DFT results

Calculations on the (110) facet of Cs$_{2}$Ni$_{3}$Se$_{4}$ (Fmmm) (8.1 Å film) with PBE yield an average distance from each atom to its closest neighbor of 2.595 Å, a film thickness t from the outermost nuclear positions of 6.827 Å and a minimum interatomic distance of 2.183 Å.
Calculations on the (110) facet of ZrTiN$_{2}$ (P4/mmm) (4.5 Å film) with PBE yield an average distance from each atom to its closest neighbor of 2.120 Å, a film thickness t from the outermost nuclear positions of 2.256 Å and a minimum interatomic distance of 2.066 Å.